Calculated properties

monoclinic TaInCl₈ (P2, No. 3) by PBE+D3(BJ) -> mean atomic volume 28 Å³ per atom
ZrS2, sheet by r²SCAN -> ionization potential 6.8 eV
monoclinic SnSiO₄ (P2₁, No. 4) by MACE-MPA-0 (machine-learned potential) -> mean atomic volume 18 Å³ per atom
rhombohedral Ti₄HfN₅ (R3̄m, No. 166) by GFN1-xTB (tight binding) -> lowest optical-branch frequency at the BZ center (negative for an imaginary mode) 81.40 cm⁻¹
tetragonal AgAuMg₆ (P4/mmm, No. 123) by GGA-PBEsol -> theoretical density 4.891 g/cm^3, average nearest-neighbor distance 2.970 Å, unit-cell parameter a 4.200 Å, lattice constant c 8.673 Å, average of the 12 shortest interatomic distances from the Ag site 3.025 Å
monoclinic Zn₆CdMgO₈ (Cm, No. 8) by MACE-MPA-0 (machine-learned potential) -> mean atomic volume 13 Å³ per atom
orthorhombic FeCo (Cmmm, No. 65) by WC -> N(E) within ~0.2 eV of E_F 0.892 states/eV per atom, mean Fermi speed 3.626 10⁵ m/s, spin polarisation near the Fermi level -60.05 %, maximum site-projected spin moment 2.570 Bohr magnetons [experiment: Fe0.5Co0.5 (alloy): ordered moment = 2.9 μB (for Fe, neutron diffraction)]
beta-iron monoboride (Pnma, No. 62) by GGA-PBE -> longest B–X distance (X = first-shell neighbor) 1.792 Å
geikielite (MgTiO3) (R-3) by GW (G₀W₀@PBE) -> calculated E_gap 5.7 eV [experiment: band gap = 3.7 eV (geikielite)]
In2GaAlS6 (Cm), +2% biaxial strain in the (010) plane by GGA-PBEsol -> mean atomic volume 23 Å³ per atom
hexagonal FeSbS₂Se₂ (P6̄m2, No. 187) by rVV10 (remark: not the ground state) -> enthalpy of formation -0.1 eV per atom
anti-CdCl2-type cesium monoxide, biaxially strained by -3.6% in the (0001) plane by GGA-PBEsol -> lowest optical-branch frequency at the BZ center (negative for an imaginary mode) 51.39 cm⁻¹, orientationally averaged electronic relative permittivity ε_r,∞ 4.838, n_avg (long-wavelength limit, mean over directions) 2.199
Co2PtNiSi4 (Pm) by GGA-PBEsol -> mean atomic volume 12 Å³ per atom
tetragonal perovskite lead titanium oxide, biaxially strained by +2.4% in the (001) plane by HSEsol -> calculated E_gap 2.8 eV
rhombohedral NiCo (R3̄m, No. 166) by GGA-PBEsol -> unit-cell parameter a 2.443 Å, lattice constant c 12.06 Å, theoretical density 9.405 g/cm^3, average nearest-neighbor distance 2.443 Å
rhombohedral Ag₂Br₃ (R3̄c, No. 167) by GGA-PBE -> mean atomic volume 27 Å³ per atom